First-principles data

formula; space group; theory; ZT_max (n-type, T = 900 K, κph scaled from 300 K)
ordered Sn0.875Si0.125O2; Immm; derived from AMSET without the carriers' screening of phonons (r2SCAN's bands fitted to HSE06's, with spin-orbit coupling), and from the phonons' Boltzmann equation (r2SCAN); 0.0398
CdMg5O6; C2/m; derived from AMSET without the carriers' screening of phonons (r2SCAN's bands fitted to HSE06's, with spin-orbit coupling), and from the phonons' Boltzmann equation (r2SCAN); 0.0625
ZnBa2Ge2O7; P-42_1m; derived from AMSET without the carriers' screening of phonons (r2SCAN's bands fitted to HSE06's, with spin-orbit coupling), and from the phonons' Boltzmann equation (r2SCAN); 0.167
Al2GeTe; I-42d; derived from AMSET without the carriers' screening of phonons (r2SCAN's bands fitted to HSE06's, with spin-orbit coupling), and from the phonons' Boltzmann equation (r2SCAN); 0.4298
Mo4SrBa3O16; P1; derived from AMSET without the carriers' screening of phonons (r2SCAN's bands fitted to HSE06's, with spin-orbit coupling), and from the phonons' Boltzmann equation (r2SCAN+U); 0.0392
W2SrO6; C2/m; derived from AMSET without the carriers' screening of phonons (r2SCAN's bands fitted to HSE06's, with spin-orbit coupling), and from the phonons' Boltzmann equation (r2SCAN); 0.0969
ordered CdTe0.25Se0.75; Pmm2; derived from AMSET without the carriers' screening of phonons (r2SCAN's bands fitted to HSE06's, with spin-orbit coupling), and from the phonons' Boltzmann equation (r2SCAN+rVV10); 0.354
CaCu2O4; I41/a; derived from AMSET without the carriers' screening of phonons (r2SCAN's bands fitted to HSE06's, with spin-orbit coupling), and from the phonons' Boltzmann equation (r2SCAN); 0.121